{"formula": "melilite-type Ca2Ge2MgO7", "xc": "r2SCAN meta-GGA", "effective mass of electrons in the (001) plane [m₀]": 0.45, "electron effective mass along c [m₀]": 0.46}
{"formula": "cesium sodium palladium arsenide (CsNaPdAs2)", "sg": "Cmcm, no. 63", "xc": "r²SCAN+rVV10", "electron mass parallel to the a-axis [m₀]": 0.60, "electron effective mass along c [m₀]": 0.95, "effective mass of electrons along the crystallographic b axis [m₀]": 1.9}
{"formula": "Te3Br", "sg": "P-1", "xc": "r²SCAN+rVV10", "electron mass 5° off the [111] direction [m₀]": 0.15, "electron mass 11° off the [1−1−1] direction [m₀]": 1.2, "conduction-band effective mass along the [01−1] axis [m₀]": 2.0}
{"formula": "As4ClFrO6", "sg": "P6/mmm, no. 191", "xc": "r²SCAN+rVV10", "effective mass of electrons in the (001) plane [m₀]": 0.39, "electron effective mass along c [m₀]": 1.2}
{"formula": "thallium palladium chromium sulfide (Tl2PdCr2S6)", "sg": "C2/m, no. 12", "xc": "r2SCAN meta-GGA", "electron m* at 15° relative to the a–b plane normal [m₀]": 0.82, "effective mass of electrons along the crystallographic b axis [m₀]": 2.1, "electron effective mass me* at 15° from a [m₀]": 5.5}
{"formula": "RbAuSe", "sg": "Cmcm", "xc": "r²SCAN+rVV10", "electron effective mass along c [m₀]": 0.29, "effective mass of electrons along the crystallographic b axis [m₀]": 0.33, "electron mass parallel to the a-axis [m₀]": 1.1}
{"formula": "C15H8F2O", "sg": "Pmn21, no. 31", "xc": "r²SCAN+rVV10", "effective mass of electrons along the crystallographic b axis [m₀]": 3.6}
{"formula": "ordered Sn0.25Ge0.75O2", "sg": "Immm, no. 71", "xc": "r2SCAN meta-GGA", "electron mass parallel to the a-axis [m₀]": 0.22, "effective mass of electrons along the crystallographic b axis [m₀]": 0.26, "electron effective mass along c [m₀]": 0.28}
{"formula": "magnesium nickel manganese oxide (Mg14NiMnO16)", "sg": "Pmmm, no. 47", "xc": "r²SCAN+U", "electron effective mass along c [m₀]": 48}
{"formula": "potassium difluoroiodate (KIO2F2)", "sg": "Pca21, no. 29", "xc": "r2SCAN meta-GGA", "electron effective mass along c [m₀]": 0.80, "electron mass parallel to the a-axis [m₀]": 2.5, "effective mass of electrons along the crystallographic b axis [m₀]": 2.9}
{"formula": "CsKNaAs", "sg": "P-3m1", "xc": "r²SCAN+rVV10", "effective mass of electrons in the (001) plane [m₀]": 0.17, "electron effective mass along c [m₀]": 0.24}
{"formula": "cesium lithium rhodium hydride (Cs2LiRhH6)", "sg": "P-3m1, no. 164", "xc": "r2SCAN meta-GGA", "effective mass of electrons in the (001) plane [m₀]": 0.82, "electron effective mass along c [m₀]": 0.83}
{"formula": "BZO (BaZrO3)", "sg": "I4/mcm, no. 140", "xc": "r2SCAN meta-GGA", "effective mass of electrons in the (001) plane [m₀]": 0.58, "electron effective mass along c [m₀]": 0.54}
{"formula": "Cd2Cs2STe2", "sg": "C2/m, no. 12", "xc": "r²SCAN+rVV10", "effective mass of electrons along the crystallographic b axis [m₀]": 0.21, "electron effective mass me* at 7° from a [m₀]": 0.48, "electron m* at 7° relative to the a–b plane normal [m₀]": 3.8}
{"formula": "SrGe2VO7", "sg": "C2", "xc": "r²SCAN+U", "out-of-plane (⊥ ab) electron effective mass m* [m₀]": 5.1, "electron mass parallel to the a-axis [m₀]": 15, "effective mass of electrons along the crystallographic b axis [m₀]": 18}
{"formula": "CaNSbSr2", "sg": "P4/mmm, no. 123", "xc": "r²SCAN+rVV10", "effective mass of electrons in the (001) plane [m₀]": 0.24, "electron effective mass along c [m₀]": 0.21}
{"formula": "yttrium zinc fluoride (YZnF5)", "sg": "C2/c, no. 15", "xc": "r2SCAN meta-GGA", "effective mass of electrons normal to the (100) plane [m₀]": 0.57, "electron effective mass along c [m₀]": 0.60, "effective mass of electrons along the crystallographic b axis [m₀]": 0.60}
{"formula": "C12H15Cl2NO2S", "sg": "Cc, no. 9", "xc": "r²SCAN+rVV10", "electron effective mass along c [m₀]": 17, "effective mass of electrons along the crystallographic b axis [m₀]": 26}
{"formula": "sodium mercury nickel fluoride (Na2HgNiF7)", "sg": "Imma, no. 74", "xc": "r²SCAN+U", "effective mass of electrons along the crystallographic b axis [m₀]": 2.6, "electron effective mass along c [m₀]": 6.5}
{"formula": "ytterbium manganese fluoride (YbMnF5)", "sg": "C2/c, no. 15", "xc": "r²SCAN+U", "effective mass of electrons normal to the (100) plane [m₀]": 2.7}
{"formula": "rhombohedral beta-copper thiocyanate", "xc": "r2SCAN meta-GGA", "effective mass of electrons in the (001) plane [m₀]": 2.0, "electron effective mass along c [m₀]": 1.4}
{"formula": "Y[B(OH)4](SO4)·2H2O", "sg": "P-1, no. 2", "xc": "r²SCAN+rVV10", "electron mass 11° off the [1−1−1] direction [m₀]": 0.56, "electron mass 17° off the [1−11] direction [m₀]": 0.60, "electron mass 24° off the [110] direction [m₀]": 0.63}
{"formula": "B3EuLiS6", "sg": "Cc, no. 9", "xc": "r2SCAN meta-GGA", "effective mass of electrons along the crystallographic b axis [m₀]": 2.2, "electron effective mass me* at 12° from a [m₀]": 3.0, "electron m* at 12° relative to the a–b plane normal [m₀]": 5.6}
{"formula": "Cl6INb3Se", "sg": "P3m1, no. 156", "xc": "r²SCAN+rVV10", "effective mass of electrons in the (001) plane [m₀]": 8.1, "electron effective mass along c [m₀]": 1.8}
{"formula": "C18H16N4Pt", "sg": "C2/c, no. 15", "xc": "r²SCAN+rVV10", "electron mass 22° off the [101] direction [m₀]": 3.5, "conduction-band effective mass along the [10−1] axis [m₀]": 6.6, "effective mass of electrons along the crystallographic b axis [m₀]": 20}
{"formula": "lithium protactinium plutonium sulfide (Li3PaPu3S8)", "sg": "R-3m, no. 166", "xc": "r2SCAN meta-GGA", "effective mass of electrons in the (001) plane [m₀]": 10}
{"formula": "cadmium cobalt oxide (Cd2CoO4)", "sg": "P21/c, no. 14", "xc": "r²SCAN+U", "electron m* at 19° relative to the a–b plane normal [m₀]": 2.4, "effective mass of electrons along the crystallographic b axis [m₀]": 4.0, "electron effective mass me* at 19° from a [m₀]": 6.2}
{"formula": "Pm(OH)3", "sg": "P63/m", "xc": "r2SCAN meta-GGA", "effective mass of electrons in the (001) plane [m₀]": 0.63, "electron effective mass along c [m₀]": 0.56}
{"formula": "Cs2F5OTlV", "sg": "I4mm, no. 107", "xc": "r²SCAN+U", "effective mass of electrons in the (001) plane [m₀]": 11, "electron effective mass along c [m₀]": 40}
{"formula": "C19H16N2O4", "sg": "P1, no. 1", "xc": "r²SCAN+rVV10", "electron mass parallel to the a-axis [m₀]": 3.0, "electron mass 2° off the [01−1] direction [m₀]": 10}
{"formula": "magnesium technetium oxide (Mg2TcO4)", "sg": "Imm2, no. 44", "xc": "r2SCAN meta-GGA", "electron effective mass along c [m₀]": 3.2, "electron mass parallel to the a-axis [m₀]": 5.3, "effective mass of electrons along the crystallographic b axis [m₀]": 6.2}
{"formula": "At4Au2Cd", "sg": "I-42m, no. 121", "xc": "r²SCAN+rVV10", "effective mass of electrons in the (001) plane [m₀]": 0.061, "electron effective mass along c [m₀]": 0.10}